Computed values

According to r2SCAN+DMFT at 600 K with no U on the anions, paramagnetic, O8Sr3Ti3 (space group No. 47) (double counting: following, bands: r2scan, kelvin: 600, wavelength: 633) has an energy of the lowest plasmon by DMFT, for the best-conducting or the mean polarisation of 1.95 eV.